crystal	space group	system	method	remark	result
aluminium nitride	P6₃mc	ordered alloy formed by replacing 1 out of every 8 Al atoms with Cd, wurtzite phase, neutral Al₇CdN₈ cell with P3m1 symmetry, sheared on the (101̄0) plane in the [1̄21̄0] direction, all other stresses relaxed to zero	DFT-r2SCAN	-	Al-N bond length (most elongated bond of this type) under a shear strain of 0% 1.917 Å; Al-N bond length (most elongated bond of this type) under a shear strain of 1.4% 1.921 Å; Al-N bond length (most elongated bond of this type) under a shear strain of 3.5% 1.928 Å; Al-N bond length (most elongated bond of this type) under a shear strain of 7% 1.939 Å; Al-N bond length (most elongated bond of this type) under a shear strain of 10.5% 1.951 Å; Al-N bond length (most elongated bond of this type) under a shear strain of 14% 1.962 Å
Si–O scission in Si(OH)₃-OH by HF₂⁻(aq)	-	1 further explicit water, etchant at 1 mol/L, associative path	PBE0-D3(BJ)/SMD//B3LYP-D4	this method missed its lab check; the change with temperature is unreliable; with so few waters the separated reactants lie too high, so the etchant seems too reactive	log10 k (Eyring, per bond, k in s⁻¹, 80 °C, 1 M etchant) 5.2
H-terminated Si₀.₅Ge₀.₅(100)-(2×1) surface with one H per dimer atom	-	etch step (*Ge)(*GeH)(*Si)SiH + Cl2(g) → (*Ge)(*Si)SiHCl + *GeHCl (Cl2 breaking the Si-Ge dimer bond), Si site with initial d(Si–H) = 1.49 Å, d(Si–Si) = 2.36 Å, d(Si–Ge) = 2.40, 2.45 Å, 1.22 nm² supercell	transition-state theory on RPBE//r²SCAN+rVV10	r2SCAN+rVV10 missed its lab check on barriers; a lower path may exist; one random arrangement of the alloy	log10 of the rate in s⁻¹ at which a free site reacts over the barrier with the gas at 1 Torr, 25 °C -5.1; log10 of the rate in s⁻¹ at which a free site reacts over the barrier with the gas at 1 Torr, 250 °C -1.6; log10 of the rate in s⁻¹ at which a free site reacts over the barrier with the gas at 1 Torr, 600 °C 0.4
SiCl₃CH₃/Mo(110)	-	-	detailed balance with unit sticking on rev-vdW-DF2	this method missed its lab check on binding energies	desorption rate constant at 200 °C, log10(k/s⁻¹) 9.4; desorption rate constant at 300 °C, log10(k/s⁻¹) 10.5; desorption rate constant at 400 °C, log10(k/s⁻¹) 11.2
the aqueous cleavage of the Ge-O bond of Ge(OH)3-OSiH3 (a cluster model of SiGe's oxide) by H2SO4	-	3 further explicit waters, etchant at 1 mol/L, its parts already together, associative path	LC-ωPBE-D3(BJ)/SMD//B3LYP-D4	this method missed its lab check; the change with temperature is unreliable	log10 k (Eyring, per bond, k in s⁻¹, 80 °C, 1 M preassociated etchant) 4.5; log10 k (Eyring, per bond, k in s⁻¹, 160 °C, 1 M preassociated etchant) 4.2
beta-gallium sesquioxide	-	N–N complex (N(O)–N(O)), charge 0, at a 3-fold site of O, C2h symmetry, atom: the other of the defect's two N, with 1 N and 3 Ga as neighbours	DFT-r2SCAN	-	highest local vibrational mode (LVM) frequency with only this atom allowed to move 668 1/cm; Einstein-oscillator wavenumber ν̃_E for one atom vibrating along its second-stiffest axis in an otherwise rigid lattice 666 1/cm; ν̃_E (softest axis, all other atoms fixed) 625 1/cm
methyl-terminated amorphous SiO₂ with residual OH (2.8 Si-CH₃ and 1.4 OH per nm²), a model of SiOCH	-	inhibitor layer of methoxytrimethylsilane (bound by SiMe3(OMe) + H* → SiC3H9* + CH4O), slab cell with a surface area of 1.45 nm²	r²SCAN+rVV10	this method missed its lab check on layers' densities and losses; another form might fill its gaps; one patch of a glass that a learned potential made; the slab may have a lower form; this layer may not form	incremental reaction energy per molecule from 0 to 0.7 molecules per nm² -0.44 eV; incremental reaction energy per molecule from 0.7 to 1.4 molecules per nm² 0.79 eV
elementary step MoF₆* → MoF₅* + F* on the Si termination of tetragonal MoSi₂(112) at 7.3 nm⁻² H precoverage	-	lateral cell area: 1.24 nm²	RPBE//rev-vdW-DF2	the surface itself rearranges; the layer rearranges into a higher form than its reference, and a lower one may exist; the saddle is mainly another motion than the bond's breaking	transition-state energy relative to the gas-phase reactant -0.84 eV
amorphous InGaZnO₄ (a-InGaZnO₄)	-	Ga atom (bonded to 4 O; 3.87 Å from the defect) at interstitial H (charge -1; as a hydroxyl; nearest metals Zn at 2.2 Å, Zn at 2.3 Å, Ga at 2.4 Å, In at 2.7 Å and In at 3.0 Å)	LAK on r²SCAN geometries	such values missed their lab check; a learned potential made the glass; it may ionize in a larger cell; metals trap two of the electrons, and in HSE06 such forms are almost never as stable as charge +1; includes a lasting rearrangement of the glass	C_Q (e²qQ/h) of ⁷¹Ga 14.0 MHz
non-crystalline Si₂N₂O	-	one Ne atom, at one cell's limiting aperture, a ring window of 5 Si, 4 N and 1 O atoms, centered 1.61 Å from the closest atom of the undeformed glass, nearest contact Ne–O 2.12 Å	r²SCAN+rVV10	not checked against measurements; a learned potential made the glass	permeation activation energy EP (maximum along the most favorable pathway through the glass, measured from the free gas) 2.77 eV; ETS − E_min for diffusion (TS: highest point of the easiest path through the glass, min: lowest-energy site) 2.86 eV; ZPVE contribution to the permeation energy barrier 0.05 eV
formation of HCl* and Zn* from ZnCl* and H* on W(110)	-	-	optB88-vdW//rev-vdW-DF2	the same calculation in rev-vdW-DF2 missed its lab check; no saddle was found on the path	proposed-path barrier height with the reactants adsorbed far apart as the zero of energy 2.16 eV
amorphous silicon oxycarbide with 9% C and no H (modelled as Si42C10O64)	-	reaction Si-O + H2O → Si-OH + H-O of one molecule with one Si-O bond, lowest found in a search over such bonds	rev-vdW-DF2 on r²SCAN+rVV10 geometries	the same calculation in r2SCAN+rVV10 missed its lab check on reaction energies; the glass is a bond-switching model	reaction energy ΔE referenced to the isolated molecule and the bare glass, negative if favorable -1.18 eV
a shorted capacitor of tetragonal (P4mm) PbTiO3 (001) between Ru-ended RuAl(001) electrodes	-	17 cation planes thick, ending in PbO, CsCl-type RuAl strained to fit the film, abrupt single-domain model, planes counted from the interface that the polarization points away from	r²SCAN+rVV10	not checked against measurements; the electrode is strained by up to 8.0%	DOS at the Fermi level in cation layer 1 0.047 per eV per cation; DOS at the Fermi level in cation layer 2 0.031 per eV per cation; DOS at the Fermi level in cation layer 3 0.0022 per eV per cation; DOS at the Fermi level in cation layer 4 0.00067 per eV per cation; DOS at the Fermi level in cation layer 5 4.1e-05 per eV per cation; DOS at the Fermi level in cation layer 6 1.5e-05 per eV per cation
beta-Si3N4	P63/m	vacancy of N next to interstitial H, charge +1, spin 1/2, on the N site with 3 Si at a mean 1.73 Å, about Cs symmetry	DFT-HSE06	this charge is never the stable one	spin population summed over all H atoms 0.21 electrons; spin population summed over all N atoms 0.29 electrons; spin population summed over all Si atoms 0.49 electrons
diamond cubic elemental silicon	Fd3̄m	Au–O complex (Au(Si)–Oᵢ), charge +1, Cs symmetry, local vibrational mode: the highest of 2, an asymmetric Si-O-Si stretch	DFT-r2SCAN	-	mode frequency (harmonic) 1073 1/cm; harmonic wavenumber for a supercell of 64 lattice sites with single-k-point sampling 1073 1/cm; ¹⁸O-labelled mode wavenumber in the harmonic approximation (label replacing the ¹⁶O of the defect) 1024 1/cm
monoclinic (P21/c) Hf0.5Zr0.5O2 with Sc on 6.25% of the cation sites and compensating vacancies on 1.56% of the O sites	-	clamped to the polar phase's (001) plane at -3% biaxial strain, in its own lowest orientation, one quasi-random Hf15Zr15Sc2O63 cell	r²SCAN+rVV10	not checked against measurements	film energy relative to the polar orthorhombic phase (Pca2_1) film -28.6 meV per formula unit
clean (111) surface of copper	-	tricarbonyl(trimethylenemethane)ruthenium adsorbed on a full inhibitor layer of 2,2,6,6-tetramethyl-3,5-heptanedione (enol) (bound by Hthd → C11H19O2* + ½ H2; 1.3 per nm²), less one molecule per cell,, slab cell with a surface area of 1.48 nm²	transition-state theory on r²SCAN+rVV10	not checked against measurements; the inhibitors move aside, over an unknown barrier; with estimated vibrations	Arrhenius activation energy for molecular desorption (250 °C) 1.29 eV; log10 of the pre-exponential factor for molecular desorption in s⁻¹ at 250 °C 17.6; common logarithm of k_des in s⁻¹ for the molecularly adsorbed species leaving intact at 150 °C 2.2; common logarithm of k_des in s⁻¹ for the molecularly adsorbed species leaving intact at 250 °C 5.2; common logarithm of k_des in s⁻¹ for the molecularly adsorbed species leaving intact at 350 °C 7.2
N on O's site in amorphous In-Ga oxide (In:Ga = 1:1)	-	charge +1, as N bonded to an O, with O bonded to In at 2.14 Å, In at 2.15 Å, In at 2.60 Å, and N bonded to Ga at 1.92 Å, In at 2.13 Å, In at 2.22 Å	DFT-r2SCAN	a learned potential made the glass; the holes would rather be in the valence band	interatomic distance of the O–N bond 1.558 Å; harmonic wavenumber of the highest localised defect vibration (host immobilised) 785 1/cm; Bader charge on that O atom -0.90 e; Bader charge on that N atom -0.94 e
heavily doped InAs (F-43m) with 3.7% substitution of In by Cd ([Cd] = 6.6×10²⁰ cm⁻³)	-	periodically arranged neutral impurities, cell dimensions from r2SCAN+rVV10 for the undoped crystal, no spin-orbit interaction	HSE06 on r²SCAN geometries	not checked against measurements	number of mobile holes per impurity atom 1; calculated EC − EV of the undoped host 0.394 eV
Ti replacing W at the (114)[11̄0] STGB in C11b WSi₂	-	solute coverage of one atom per 0.82 nm²	RPBE	not checked against measurements	lowest segregation energy, referenced to a substitutional site in bulk WSi₂ (negative values favour segregation) -0.62 eV
gaseous SiMe(OMe)	-	name: methoxo(methyl)silicon	PBE0-D3(BJ)//ωB97X-D3(BJ)	not checked against measurements; more diffuse functions might bind the anion more; the ion is at best metastable	EA_adiab 0.22 eV; vertical photodetachment energy of the anion 0.37 eV
the reaction Al(CH3CH(CH2)CH3)3* + TiBr4* → Al(CH3CH(CH2)CH3)3Br* + TiBr3* on Al-terminated γ-TiAl(110)	-	-	rev-vdW-DF2	this method puts whole depositions too far uphill	reaction energy for separately adsorbed reactants and products 0.16 eV
single gas-phase pair of neutral Ag and Sb atoms	-	lowest-energy state found, zero impact parameter, as a function of c.m. collision energy	scalar-relativistic r²SCAN	not checked against measurements	minimum approach distance at an energy of 1000 eV 0.720 Å; minimum approach distance at an energy of 3000 eV 0.521 Å
CsCl-type IrAl(110) under a thin melt-quenched TiN layer	-	layer of 43 atoms per nm², mean of 2 samples, 101 Å² surface cell	LAK + Boltzmann transport	the same calculation in r2SCAN missed its lab check on pure metals; a learned potential made the layer; so thin a layer can crystallize, which makes the result depend on the cell; a wider cell would probably scatter more	degree of diffuse electron scattering, 1 - p (0 when purely specular) 0.396; one surface's contribution to (ρ − ρ0)d in a thick film, averaged over all current directions 19.35 μΩ cm nm; one surface's contribution to (ρ − ρ0)d in a thick film with current along [001] 6.95 μΩ cm nm; one surface's contribution to (ρ − ρ0)d in a thick film with current along [11̄0] 32.15 μΩ cm nm
gas-phase reaction Y(OiPr)3 → Y(OH)(OiPr)2 + propene	-	-	PBE0-D3(BJ)	not checked against measurements	ΔH_rxn at 298 K 72.8 kJ/mol; reaction entropy at 298 K and 1 bar 171 J/(mol K)
defect complex of an oxygen vacancy and an added nitrogen atom near the a-HfO₂/a-In₃GaZn₂O₈ heterointerface	-	z = 0.5 Å into amorphous In₃GaZn₂O₈, with z = 0 at interface 2	HISS	one site in one model; the defect moves or rebonds away from this site; a lower structure may be missing; includes a wider rearrangement of the stack; not checked against measurements	energy change on passivation, atoms exchanged with N₂ molecules, Fermi level at midgap of amorphous In₃GaZn₂O₈ (negative if exothermic) 3.18 eV; ΔE_pass for NH₃ → passivated defect + 3/2 H₂, EF at midgap of a-In₃GaZn₂O₈ (negative = exothermic) 4.40 eV
Mg2Cu	Fddd	r2SCAN structure, axes a < b < c	DFT-HSE06	-	average Fermi velocity 10.8 ×10⁵ m/s
elemental ruthenium	P6₃/mmc	freestanding NW (wire axis ∥ [0001], D = 0.8 nm), 16 atoms per unit cell, T = 300 K, transport along the wire axis	DFT-r2SCAN	not checked against measurements; magnetic here, unlike the bulk, perhaps spuriously	conductance in the ballistic limit 3.38 G₀; Sharvin conductance per unit cross section GSh/A 0.514 ×10¹⁵ S/m²; ratio of ballistic conductance per cross-sectional area to that of the bulk 0.306; CRTA conductivity divided by the bulk value at identical τ 0.117; relative contribution of the higher-conductance spin channel to the ballistic conductance 50 %
O_i at the a-SiO₂/a-InGaZnO₄ interface (model no. 2)	-	interface 2, 1.1 Å inside the a-InGaZnO₄, the +2 charge state binding to 2 In and 1 Zn, the -2 state to 2 In and 1 Zn	DFT-HSE06	one site in one model; the defect moves or rebonds away from this site; this method missed its lab check	+1/0 trap level above the valence band edge of amorphous InGaZnO₄ 1.19 eV; depth of the (+1/0) defect level below the conduction band edge of amorphous InGaZnO₄ 1.44 eV; +1/0 trap level above the valence band edge of amorphous SiO₂ 1.92 eV; depth of the (+1/0) defect level below the conduction band edge of amorphous SiO₂ 5.55 eV
TiBr₃ + Br⁺ + 2e⁻ channel in the electron ionization of gas-phase TiBr₄	-	-	B2GP-PLYP-D3(BJ)//ωB97X-D3(BJ)	not checked against measurements	thermochemical threshold Eth(0 K) 15.22 eV
the (32-53) twin boundary in hcp Zr	-	-	DFT-r2SCAN	not checked against measurements	work of separation of the perfect crystal along the grain boundary planes 3.67 J/m2
aqueous cleavage of the Ge-Ge bond of Ge(GeH3)(OH)2-GeH3 (a cluster model of germanium) by two HF	-	3 additional explicit water molecules, 1 M preassociated etchant, associative pathway	LC-ωPBE-D3(BJ)/SMD//B3LYP-D4	this method missed its lab check; in ωB97M-V/SMD it lies below a neighboring minimum, so is no barrier from that side	G_rel of the 1st TS (Ge–F formation with 2-fold H transfer, 25 °C, separated reactants as reference) 48.7 kJ/mol